First-principles data

a free-standing (011) film of 8 cation layers cut from monoclinic (P21/c) ZrO2, with 4 H2O taken up on each face per 38 Å² cell
functional: r2SCAN+rVV10
remark: not checked against measurements
average metal–OH bond length of surface μ_3-OH: 2.28 Å
average Bader charge per surface OH group with 3 cation neighbors: -0.70 e
mean net charge (Bader) on surface H$_2$O with no bonded cation neighbours: -0.03 e
average metal–H$_2$O bond length of surface μ_1-H$_2$O: 2.32 Å
average Bader charge of surface H$_2$O bonded to 1 cation: -0.01 e

a free-standing (110) film of 8 cation layers cut from monoclinic (P21/c) Hf0.5Zr0.5O2, Hf and Zr in alternate planes, with 5 H2O taken up on each face per 38 Å² cell
functional: r2SCAN+rVV10
remark: not checked against measurements; some molecules are loosely bound and turn easily; sensitive to the arrangement of H
average bond length d of OH with 3 cation neighbors on the higher-vacuum-level side: 2.24 Å
mean Bader charge on OH coordinated to 3 cations on the higher-vacuum-level side: -0.69 e
mean Bader charge of H2O bound to no cations (at the face with the higher vacuum level): 0.00 e
average cation–H$_2$O bond length for H$_2$O coordinated to 1 cation on the higher-vacuum-level face: 2.28 Å
mean Bader charge on H$_2$O coordinated to 1 cation on the higher-vacuum-level side: -0.03 e

free-standing ($\bar{1}$01) slab of monoclinic (P21/c) HfO$_2$ with 8 cation layers, 3 H$_2$O adsorbed on each surface per 35 Å² cell
functional: r2SCAN+rVV10
remark: not checked against measurements; sensitive to the arrangement of H
average bond length d of OH with 3 cation neighbors on the higher-vacuum-level side: 2.22 Å
mean Bader charge on OH coordinated to 3 cations on the higher-vacuum-level side: -0.68 e
average cation–H$_2$O bond length for H$_2$O coordinated to 1 cation on the higher-vacuum-level face: 2.24 Å
mean Bader charge on H$_2$O coordinated to 1 cation on the higher-vacuum-level side: -0.01 e